Calculated properties

compound & space group & functional & result \\
\hline
Y$_2$FeO$_5$ (yttrium iron oxide) & Pnma, #62 & r²SCAN+U & root-mean-square displacement of Y along one axis at 298 K 0.069 Å; root-mean-square displacement of Fe along one axis at 298 K 0.063 Å; root-mean-square displacement of O along one axis at 298 K 0.083 Å \\
Li$_8$NbO$_6$ (lithium niobium oxide) & P$\bar{1}$, #2 & r²SCAN & root-mean-square displacement of Li along one axis at 298 K 0.109 Å; root-mean-square displacement of Nb along one axis at 298 K 0.061 Å; root-mean-square displacement of O along one axis at 298 K 0.080 Å \\
Mn(SeO3)2 & P21/c & r²SCAN+U & root-mean-square displacement of Mn along one axis at 298 K 0.074 Å; root-mean-square displacement of Se along one axis at 298 K 0.085 Å; root-mean-square displacement of O along one axis at 298 K 0.099 Å \\
LaY2ScSe6 & R3 & r²SCAN+rVV10 & root-mean-square displacement of La along one axis at 298 K 0.114 Å; root-mean-square displacement of Y along one axis at 298 K 0.103 Å; root-mean-square displacement of Sc along one axis at 298 K 0.104 Å; root-mean-square displacement of Se along one axis at 298 K 0.115 Å \\
high-temperature Ba$_3$Y(BO$_3$)$_3$ & - & r²SCAN & root-mean-square displacement of Ba along one axis at 298 K 0.089 Å; root-mean-square displacement of Y along one axis at 298 K 0.075 Å; root-mean-square displacement of B along one axis at 298 K 0.083 Å; root-mean-square displacement of O along one axis at 298 K 0.102 Å \\
Ag6MgF12 & R-3 & r²SCAN & root-mean-square displacement of Ag along one axis at 298 K 0.118 Å; root-mean-square displacement of Mg along one axis at 298 K 0.096 Å; root-mean-square displacement of F along one axis at 298 K 0.143 Å \\
CuScSnS$_4$ (copper scandium tin sulfide) & Imma, #74 & r²SCAN & root-mean-square displacement of Cu along one axis at 298 K 0.116 Å; root-mean-square displacement of Sc along one axis at 298 K 0.096 Å; root-mean-square displacement of Sn along one axis at 298 K 0.091 Å; root-mean-square displacement of S along one axis at 298 K 0.089 Å \\
Nd$_2$AlO$_3$N & I4mm, #107 & r²SCAN & root-mean-square displacement of Nd along one axis at 298 K 0.061 Å; root-mean-square displacement of Al along one axis at 298 K 0.061 Å; root-mean-square displacement of O along one axis at 298 K 0.074 Å; root-mean-square displacement of N along one axis at 298 K 0.073 Å \\
BiMnInO$_6$ (bismuth manganese indium oxide) & P$\bar{3}$1c, #163 & r²SCAN+U & root-mean-square displacement of Bi along one axis at 298 K 0.062 Å; root-mean-square displacement of Mn along one axis at 298 K 0.058 Å; root-mean-square displacement of In along one axis at 298 K 0.065 Å; root-mean-square displacement of O along one axis at 298 K 0.077 Å \\
RbVF3 & Pm-3m & r²SCAN+U & root-mean-square displacement of Rb along one axis at 298 K 0.107 Å; root-mean-square displacement of V along one axis at 298 K 0.070 Å; root-mean-square displacement of F along one axis at 298 K 0.111 Å \\
Cu$_3$B$_7$O$_{13}$Br & F$\bar{4}$3c, #219 & r²SCAN & root-mean-square displacement of Cu along one axis at 298 K 0.120 Å; root-mean-square displacement of B along one axis at 298 K 0.065 Å; root-mean-square displacement of O along one axis at 298 K 0.063 Å; root-mean-square displacement of Br along one axis at 298 K 0.124 Å \\
ScGa$_2$AlO$_6$ (scandium gallium aluminum oxide) & C2/c, #15 & r²SCAN & root-mean-square displacement of Sc along one axis at 298 K 0.067 Å; root-mean-square displacement of Ga along one axis at 298 K 0.063 Å; root-mean-square displacement of Al along one axis at 298 K 0.064 Å; root-mean-square displacement of O along one axis at 298 K 0.071 Å \\
rock-salt lutetium monosulfide & Fm$\bar{3}$m, #225 & r²SCAN & root-mean-square displacement of Lu along one axis at 298 K 0.087 Å; root-mean-square displacement of S along one axis at 298 K 0.076 Å \\
MgMnGa$_4$Se$_8$ (magnesium manganese gallium selenide) & P$\bar{4}$, #81 & r²SCAN+rVV10 & root-mean-square displacement of Mg along one axis at 298 K 0.120 Å; root-mean-square displacement of Mn along one axis at 298 K 0.119 Å; root-mean-square displacement of Ga along one axis at 298 K 0.108 Å; root-mean-square displacement of Se along one axis at 298 K 0.108 Å \\
Ti-Sn compound Ti$_2$Sn & P6$_3$/mmc, #194 & r²SCAN & root-mean-square displacement of Ti along one axis at 298 K 0.077 Å; root-mean-square displacement of Sn along one axis at 298 K 0.073 Å \\
MgHfNi2Bi2 & I-42d & r²SCAN & root-mean-square displacement of Mg along one axis at 298 K 0.098 Å; root-mean-square displacement of Hf along one axis at 298 K 0.068 Å; root-mean-square displacement of Ni along one axis at 298 K 0.077 Å; root-mean-square displacement of Bi along one axis at 298 K 0.072 Å \\
Ag$_2$Nb$_4$O$_{11}$ (silver niobium oxide) & Cc, #9 & r²SCAN & root-mean-square displacement of Ag along one axis at 298 K 0.147 Å; root-mean-square displacement of Nb along one axis at 298 K 0.077 Å; root-mean-square displacement of O along one axis at 298 K 0.093 Å \\
BiGaCr$_2$S$_6$ (bismuth gallium chromium sulfide) & P2$_1$/m, #11 & r²SCAN & root-mean-square displacement of Bi along one axis at 298 K 0.115 Å; root-mean-square displacement of Ga along one axis at 298 K 0.096 Å; root-mean-square displacement of Cr along one axis at 298 K 0.081 Å; root-mean-square displacement of S along one axis at 298 K 0.092 Å \\
CaAl$_{12}$Si$_4$O$_{27}$ & P$\bar{3}$, #147 & r²SCAN & root-mean-square displacement of Ca along one axis at 298 K 0.103 Å; root-mean-square displacement of Al along one axis at 298 K 0.055 Å; root-mean-square displacement of Si along one axis at 298 K 0.050 Å; root-mean-square displacement of O along one axis at 298 K 0.060 Å \\
Zr$_2$Ti$_2$C$_3$ (zirconium titanium carbide) & C2/m, #12 & r²SCAN & root-mean-square displacement of Zr along one axis at 298 K 0.052 Å; root-mean-square displacement of Ti along one axis at 298 K 0.054 Å; root-mean-square displacement of C along one axis at 298 K 0.062 Å \\
PtIn6Si2O9 & Fm-3m & r²SCAN & root-mean-square displacement of Pt along one axis at 298 K 0.062 Å; root-mean-square displacement of In along one axis at 298 K 0.078 Å; root-mean-square displacement of Si along one axis at 298 K 0.063 Å; root-mean-square displacement of O along one axis at 298 K 0.083 Å \\
Rb$_2$KTl$_3$Cl$_6$ (rubidium potassium thallium chloride) & C2/m, #12 & r²SCAN+rVV10 & root-mean-square displacement of Rb along one axis at 298 K 0.169 Å; root-mean-square displacement of K along one axis at 298 K 0.169 Å; root-mean-square displacement of Tl along one axis at 298 K 0.178 Å; root-mean-square displacement of Cl along one axis at 298 K 0.178 Å \\
cesium tetrabromocuprate & Pnma, #62 & r²SCAN+rVV10 & root-mean-square displacement of Cs along one axis at 298 K 0.199 Å; root-mean-square displacement of Cu along one axis at 298 K 0.164 Å; root-mean-square displacement of Br along one axis at 298 K 0.212 Å \\
Cu$_2$InGaS$_4$ (copper indium gallium sulfide) & I$\bar{4}$2m, #121 & r²SCAN & root-mean-square displacement of Cu along one axis at 298 K 0.125 Å; root-mean-square displacement of In along one axis at 298 K 0.099 Å; root-mean-square displacement of Ga along one axis at 298 K 0.092 Å; root-mean-square displacement of S along one axis at 298 K 0.093 Å \\